DFT results

compound & space group & system & theory & remark & result & observed \\
\hline
Ge7Si & Amm2 & B substituting for Si, 1 in 4 & GGA-PBEsol & doubtful & substitution energy 0.8 eV & - \\
HfO$_{2}$ (hafnium oxide) & Pbca, No. 61 & neutral O self-interstitial, 24-atom supercell & GGA-PBEsol & - & calculated widest band gap in the vicinity of the Fermi level 3.830 eV; calculated ε(lowest unoccupied) − ε(highest occupied) 3.830 eV & undoped HfO2 (amorphous): band gap = 5.7 eV (electron energy loss spectroscopy) \\
zincblende ZnS & F$\bar{4}$3m, No. 216 & neutral interstitial O, 32-atom supercell & GGA-PBEsol & - & maximum host-atom displacement 0.477 Å & - \\
In$_{2}$Ga$_{2}$Se$_{3}$Te & P3m1, No. 156 & neutral Te antisite on the Se site (site 3 of 3), pure-element reservoirs, 32-atom supercell & PBE+D3(BJ) & - & defect formation enthalpy ΔH$_{f}$ 0.4 eV & - \\